1. HgAl2S2 [R-3m]: vdW-DF3-opt2 enthalpy of formation -0.73 eV atom⁻¹
2. Cu2MnTe2 [F-43m]: r2SCAN enthalpy of formation -0.25 eV atom⁻¹
3. cubic zirconia [Fm-3m, #225], non-spin-polarized: r2SCAN calculated density 6.21 g/cm³, crystal binding energy relative to isolated atoms 7.46 eV atom⁻¹ [experiment: ZrO2 (cubic, Fm-3m): density = 5.9 g/cm³ (stabilised with CaO); ZrO2 (phase not stated): cohesive energy = 7.7 eV per atom (heat of atomization, solid oxide)]
4. orthorhombic Rh₂VTe₂ [Pnma, #62]: r2SCAN+rVV10 enthalpy of formation -0.38 eV atom⁻¹
5. trigonal BaCaV₄N₈ [P-31m, #162]: r2SCAN calculated density 4.20 g/cm³, E_hull (compound itself excluded from the hull) -16 meV/atom, crystal binding energy relative to isolated atoms 5.55 eV atom⁻¹
6. orthorhombic YMn₂O₅ [Pbam, #55], ion: Cu, by: interstitial, directions: 1: a learned potential (on structures that it relaxed and DFT didn't) MLIP migration barrier of interstitial Cu along the lowest-energy path 1.449 eV
7. tetragonal KGaTe₂ [I-42d, #122]: HSE06 computed direct band gap 2.20 eV, computed E_g^SOC 2.04 eV, calculated density 4.08 g/cm³, E_hull (compound itself excluded from the hull) 35 meV/atom
8. In3AlN4 [Cm]: HSE06 with spin-orbit coupling where it matters, at 300 K hole density-of-states effective mass (HSE06) 1.32 mₑ
9. monoclinic Dy₂Rh₃Si₅ [C2/c, #15]: r2SCAN calculated density 7.94 g/cm³, E_hull (compound itself excluded from the hull) -30 meV/atom, electronic DOS g(E_F) 0.37 per eV per atom
10. tetragonal Fe₄CoAl [P4/mmm, #123]: r2SCAN calculated density 7.21 g/cm³, E_hull (compound itself excluded from the hull) 74 meV/atom, crystal binding energy relative to isolated atoms 4.63 eV atom⁻¹, electronic DOS g(E_F) 0.59 per eV per atom
11. trigonal MgCdSeS [P3m1, #156]: r2SCAN+rVV10 calculated density 4.05 g/cm³, E_hull (compound itself excluded from the hull) 64 meV/atom, crystal binding energy relative to isolated atoms 3.38 eV atom⁻¹
12. Mn2Pd3Sn [C2/m], (010) surface: r2SCAN surface energy γ 1.26 J m-2
13. orthorhombic KSbClF₃ [Pbca, #61]: r2SCAN hole polaron level above the VBM 2.91 eV, self-trapping energy for holes 1.27 eV, self-trapped hole (STH) migration energy 0.442 eV
14. monoclinic CuHg₁₂Cd₁₁O₂₄ [C2/m, #12]: r2SCAN (remark: the magnetic order is undecided) maximum on-site magnetic moment 0.67 Bohr magnetons, saturation magnetisation μ_0M_s 0.02 T, magnetic energy difference ΔE = E_other − E_FM (lowest-energy other order) 0.0 meV per magnetic atom
15. NaInGeSe4 [P21/c]: r2SCAN+rVV10 lowest hole effective mass in any crystal direction 1.30 mₑ, m_h* along the heaviest direction 6.62 mₑ, energy separation between the VBM and the opposite-spin valence band edge 0.00 eV, energy separation to the next band at the valence band maximum 0.04 eV
16. scheelite-type sodium neodymium tungstate [I-4, #82]: HSE06 enthalpy of formation -2.54 eV atom⁻¹
17. triclinic K₂(NO₂)(NO₃) [P1, #1]: r2SCAN+rVV10 net magnetic moment μ 0.00 μB per atom
18. orthorhombic Mo₇ReS₁₆ [Amm2, #38]: r2SCAN+rVV10 G-modulus 37 GPa, elastic modulus 90 GPa
19. Dy3Rh2Ga9 [Immm], (001) surface: r2SCAN (remark: on (001), with the saddle 0.56 eV below the gas) r2SCAN activation energy for H₂O dissociation from the gas phase 0.00 eV
20. Al4SiC4 [Pnma]: HSE06 with spin-orbit coupling where it matters, at 300 K n-type DOS effective mass m_d* at the HSE06 level 0.64 mₑ
21. rhombohedral Fe₇Al₃ [R-3m, #166]: r2SCAN calculated density 6.41 g/cm³, E_hull (compound itself excluded from the hull) 72 meV/atom, crystal binding energy relative to isolated atoms 4.48 eV atom⁻¹, electronic DOS g(E_F) 0.99 per eV per atom
22. orthorhombic GaOF [Pnma, #62]: r2SCAN enthalpy of formation -2.43 eV atom⁻¹
23. Sc3SnO [P4/mbm]: r2SCAN net magnetic moment μ 0.00 μB per atom
24. hexagonal C40 titanium disilicide, dilute-limit As incorporation: r2SCAN E_sol(As) -0.30 eV, arsenic solution energy E_sol at saturation 0.23 eV, volume change per As solute atom 2.1 Å3
25. rhombohedral PbGa₂I₆ (10-17) [R3, #146]: r2SCAN+rVV10 surface energy γ 0.20 J m-2
26. ZrSiO4 [F-43m]: a search for hops corrected in HSE06 (with a learned potential, which alone relaxed some or all structures) lowest barrier to long-range interstitial Cu migration with the HSE06 hybrid functional 0.664 eV
27. Bi2(SeO3)3 [P21/c]: r2SCAN hole polaron level above the VBM 1.85 eV, self-trapping energy for holes 0.66 eV
28. tetragonal FeCoGe₄ [I422, #97]: r2SCAN incompressibility 115 GPa
29. orthorhombic Ca₂₃MgZr₄O₃₂ [Cmmm, #65]: r2SCAN0 volume 14.2 Å^3/atom
30. tetragonal CaPt₄In₆ [I-42m, #121]: r2SCAN calculated density 10.26 g/cm³, E_hull (compound itself excluded from the hull) 26 meV/atom, crystal binding energy relative to isolated atoms 4.24 eV atom⁻¹, electronic DOS g(E_F) 0.45 per eV per atom
31. Ti3GeN [Pm-3m]: r2SCAN net magnetic moment μ 0.57 μB per atom
32. cubic Y₃₁MoAg₃₂ [Im-3m, #229]: r2SCAN maximum on-site magnetic moment 2.79 Bohr magnetons, saturation magnetisation μ_0M_s 0.02 T, magnitude of the spin polarisation P at the Fermi energy 2 %, magnetic energy difference ΔE = E_other − E_FM (lowest-energy other order) 7 meV per magnetic atom